C16H40Br6Mg4O5 (space group I-4) | r2SCAN+rVV10 | K0: 10 GPa
CoInY4 (space group F-43m) | r²SCAN | K0: 54 GPa
Ag3Ni3O8Pt (space group C2/m) | r2SCAN+U | K0: 119 GPa
C12H19BiN2O4S (space group Pc) | r2SCAN+rVV10 | K0: 9 GPa
Al11LaRh (space group C2/m) | r²SCAN | K0: 94 GPa
BiPd4Pt4 (space group I4/mmm) | r²SCAN | K0: 196 GPa
cubic perovskite BaNbO3 | r²SCAN | K0: 185 GPa
BaEr2Te4 (space group Pnma) | r2SCAN+rVV10 | K0: 46 GPa
wurtzite mercury telluride (space group P6_3mc) | r2SCAN+rVV10 | K0: 43 GPa; vs experimental value: HgTe (4-coordinated): bulk modulus = 42.3 GPa
AgIn2Zn (space group R-3m) | r²SCAN | K0: 61 GPa
IrPt2Sc4Zn (space group R-3m) | r²SCAN | K0: 136 GPa
I2O6Pb3Se2 (space group C2/c) | r²SCAN | K0: 21 GPa
LiO6SbSr3 (space group R-3c) | r²SCAN | K0: 99 GPa
Ca5LaMg4 (space group P4/mmm) | r²SCAN | K0: 24 GPa
Al4Fe3Ir (space group Pmmm) | r²SCAN | K0: 136 GPa
CuMnSe4Sn (space group Imma) | r²SCAN | K0: 67 GPa
CaPdPtY (space group Amm2) | r²SCAN | K0: 79 GPa
FMgMn5O9 (space group P1) | r2SCAN+U | K0: 74 GPa
octalithium stannate (Li8SnO6) (space group R-3) | r²SCAN | K0: 103 GPa
Ag2Au6In (space group C2/m) | r²SCAN | K0: 129 GPa
YZrIr4 (space group F-43m) | r²SCAN | K0: 238 GPa
Ge2In3IrMg3 (space group P-62m) | r²SCAN | K0: 72 GPa
Ca2CoN2Ni (space group Pmmm) | r²SCAN | K0: 112 GPa
AsO4Ru (space group I4_1md) | r²SCAN | K0: 227 GPa